## Ga3PAsSb [Imm2], -1.2% uniaxial strain along [001]
PET-MAD-S 1.6 (machine-learned potential) results
atomic volume: 23.7 Å³/atom